Computed values

elpasolite Cs2KCrF6; r2SCAN+U; magnetic moment per atom 0.30 μ_B/atom